Calculated properties

harmonic transition-state theory on rev-vdW-DF2 predicts that (CH3)3CNH2* → CH3C(CH2)(CH3)NH2* + H* on Ru(0001) precovered with 0.6 cymene nm⁻² (1.59 nm² cell, cymene: p-cymene) (remark: this method missed its lab check on clean surfaces' barriers; may be too fast, as any rise to the separated fragments isn't counted) has a 200 °C forward rate constant, log10(k/s⁻¹) of 6.5, a 300 °C forward rate constant, log10(k/s⁻¹) of 7.5 and a 400 °C forward rate constant, log10(k/s⁻¹) of 8.2.
harmonic transition-state theory on rev-vdW-DF2 gives Ir(CH2CHCH2)3* → Ir(CH2CHCH2)2(CH2CCH2)* + H* on Ir(111) already carrying 5.0 × 10¹⁴ CH3C/cm² (in-plane cell area 1.61 nm²) (remark: this method missed its lab check on clean surfaces' barriers; the barrier may be too low, as DFT didn't follow the whole path) a 200 °C forward rate constant, log10(k/s⁻¹) of 10.1, a 300 °C forward rate constant, log10(k/s⁻¹) of 10.7, a 400 °C forward rate constant, log10(k/s⁻¹) of 11.1 and a log10 of the reverse rate coefficient in s⁻¹ per surface site at 300 °C, for unit coverages of the reacting species of -4.8.
harmonic transition-state theory on RPBE//rev-vdW-DF2 predicts that the reaction Rh(C2H4)2(Cp)* → Rh(C2H4)2* + (Cp)* on Rh(111) precovered with 3.8 NH per nm² (in-plane cell area 1.57 nm²) (remark: only an estimate, as no saddle converged; may be too fast, as any rise to the separated fragments isn't counted; the reactant is unbound in this method, so this means little) has a 200 °C forward rate constant, log10(k/s⁻¹) of 1.8, a 300 °C forward rate constant, log10(k/s⁻¹) of 3.7 and a 400 °C forward rate constant, log10(k/s⁻¹) of 5.0.